Computed values

* Al/Sc-terminated Al3Sc(111) with adsorbed cyclo-C(CH3)CH2CH2CH2CH2: r2SCAN+rVV10//rev-vdW-DF2 (remark: the same calculation in rev-vdW-DF2 missed its lab check) formation energy (against CH4(g) and H2(g)) 4.90 eV
* CHCHCHCHCHO adsorbate on Co(0001): optB88-vdW//rev-vdW-DF2 (remark: the same calculation in rev-vdW-DF2 missed its lab check) formation energy (against CH4(g), H2O(g) and H2(g)) 4.95 eV
* interstitial F in amorphous In-Ga-Zn oxide (In:Ga:Zn = 2:3:1), at a site where it rests at charge -1 as a fluoride ion, with F bonded to Ga at 1.91 Å, Zn at 2.02 Å, Zn at 2.05 Å, Fermi level at the conduction band minimum, against ½F2: HSE06 hybrid DFT (remark: a learned potential made the glass; not checked against measurements; one site in one model) formation energy (charge -1) -3.34 eV
* one N atom replacing one O atom in amorphous In-Ga-Zn oxide (In:Ga:Zn atomic ratio 2:2:1), parent site O, CN = 3: Ga 1.86 Å, In 2.09 Å, In 2.23 Å, Fermi level: CBM, references: ½N2, ½O2: HSE06 hybrid DFT (remark: a learned potential made the glass; not checked against measurements, and a related check on crystals missed; one site in one model; includes a lasting rearrangement of the glass) formation energy (charge +1) 5.60 eV
* one F atom replacing one O atom in amorphous In-Ga oxide (In:Ga atomic ratio 1:1), site average, E_F at the conduction-band edge, referenced to ½F2 and ½O2: HSE06 hybrid DFT (remark: a learned potential made the glass; not checked against measurements; some sites trap no further electrons) formation energy (charge +1) -0.68 eV
* F on O's site in amorphous In-Ga oxide (In:Ga = 1:2), at an O site originally bonded to Ga at 1.84 Å, Ga at 1.88 Å, In at 2.17 Å, Fermi level at the conduction band minimum, against ½F2 and ½O2: r2SCAN meta-GGA (remark: a learned potential made the glass; not checked against measurements; one site in one model) formation energy (charge +1) -0.50 eV
* near-interface V_O, SiO2 on Si-strained Si0.75Ge0.25(001), 0.3 Å into the Si0.75Ge0.25 from interface 1, at a site bonded to 2 Si, Fermi level at the VBM of Si0.75Ge0.25, against O2 molecules: r2SCAN meta-GGA (remark: one site in one model; not checked against measurements) formation energy (charge 0) 5.16 eV
* one N atom replacing one O atom in amorphous In-Ga oxide (In:Ga atomic ratio 2:1), parent site O, CN = 3: Ga 1.81 Å, In 2.14 Å, In 2.28 Å, Fermi level: CBM, references: ½N2, ½O2: HISS (remark: a learned potential made the glass; not checked against measurements, and a related check on crystals missed; a single hole may be bound too weakly; one site in one model) formation energy (charge 0) 4.45 eV